Computed values

Crystal	Space group	Case	Method	Remark	Result
dissociation of adsorbed SiHCl$_3$ into SiCl$_3$* and H* on the Ni/Si-terminated (111) surface of NiSi at an EtCp precoverage of 1.9 nm⁻²	-	supercell area of 1.54 nm²	optB88-vdW//rev-vdW-DF2	the same calculation in rev-vdW-DF2 missed its lab check on clean surfaces' barriers; any barrier to entering the layer is left out; the saddle is mainly another motion than the bond's breaking	transition-state energy referenced to the vapor-phase reactant -0.33 eV
vanadium aluminium carbide	No. 194	niobium interstitial migration	r²SCAN	not checked against measurements	activation energy for migration within the (001) plane 1.54 eV; E$_m$ (3D), upper bound 4.96 eV; formation energy of the highest transition state for Nb migration, referenced to bulk Nb 5.75 eV
the reaction Ni(CO)4(g) + 4 N2O(g) → Ni(s) + 4 CO2(g) + 4 N2(g)	-	-	CCSD(T) with measured sublimation enthalpies	-	enthalpy of reaction at 298 K -13.26 eV
SiO$_2$ film on (11-20)-oriented 4H-SiC	-	C atom (bonded to 3 Si at 1.78 to 1.79 Å; 2.1 Å from the defect's centre; 3.5 Å into the 4H-SiC from the interface) at a Si vacancy (charge -3; spin moment 1 μB; 5.3 Å into the 4H-SiC from the interface) in a stack	r2SCAN ΔSCF on HSE06 geometries	atoms' shifts narrowly missed their lab check; one small model of the interface; the mean of any spin-split line	C 1s XPS chemical shift from the mean binding energy in the defect-free 4H-SiC interior -2.95 eV